[HSE06@PBE] trigonal CdHgZn2S4 [No. 156], (11-20) slab, 3.9-Å-thick slab: conduction band minimum below the vacuum level = 3.4 eV
[DFT (r2SCAN)] SiO2, (100)-oriented film, approximately 8 Å thick: conduction band minimum below the vacuum level = 3.6 eV
[DFT (PBE)] WS2, neutral V_W in a sheet, 36-atom simulation cell: conduction band minimum below the vacuum level = 5.3 eV
[DFT (PBE)] monoclinic Y2Sc3N5 [No. 12], (100) slab, 14.3-Å-thick slab: conduction band minimum below the vacuum level = 3.0 eV
[r2SCAN+D3(BJ)] hexagonal InS [No. 194], two-dimensional structure, 3L: conduction band minimum below the vacuum level = 4.7 eV
[HSE06@PBE] CaHCl [P63/mmc], (11-20) surface, 3.8 Å film: conduction band minimum below the vacuum level = 1.8 eV
[DFT (PBEsol)] Sc2Se2Te, two-dimensional structure (remark: doubtful): conduction band minimum below the vacuum level = 5.0 eV
[DFT (PBE)] trigonal SnGe4Si [No. 156], (11-20) slab, 6.2-Å-thick slab passivated with hydrogen: conduction band minimum below the vacuum level = 3.5 eV
[DFT (LDA)] Sn2SeS3, neutral Sn_Se in a sheet, 36-atom simulation cell (remark: doubtful): conduction band minimum below the vacuum level = 5.3 eV
[PW91] chalcopyrite AgGaS2 [No. 122], (110) slab, 6.1-Å-thick slab: conduction band minimum below the vacuum level = 4.1 eV
[SCAN] Cd5STe4 [R3m], (11-20) surface, 9.2 Å film: conduction band minimum below the vacuum level = 4.0 eV
[DFT (PBE)] Y3Sc2InN6, (010) film, about 7 Å thick ({110} on the underlying tetragonal axes), with La for the outermost Y: conduction band minimum below the vacuum level = 1.6 eV
[DFT (r2SCAN)] monoclinic InGa4AlN6 [No. 8], (010) slab, 14.7-Å-thick slab: conduction band minimum below the vacuum level = 4.1 eV
[DFT (PBEsol)] monoclinic SnGeS2 [No. 8], (010) slab, 5.8-Å-thick slab: conduction band minimum below the vacuum level = 4.0 eV
[DFT (PBEsol)] tetragonal Mg3H2Cl4 [No. 139], (100) slab, 3.6-Å-thick slab: conduction band minimum below the vacuum level = 3.1 eV
[PBE+D3(BJ)] trigonal Hf3SeS5 [No. 157], two-dimensional structure, 1 monolayer: conduction band minimum below the vacuum level = 5.1 eV